formula & space group & case & method & result \\
\hline
tetragonal Co1 Pd1 Zr4(110) surface & #124 & 9.1 Å thick film & optPBE-vdW & average DOS within approximately ±0.2 eV of the Fermi level 1.118 states/eV per atom \\
orthorhombic Al1 B2 Co1 Mn1(010) surface & #38 & 5.8 Å thick film & r2SCAN meta-GGA & WF 4.84 eV \\